Computed values

1. Mg2CuI6 [C2/m]: hybrid DFT (HSE06) density of states within about 0.2 eV of the Fermi level 0.571 states/eV per atom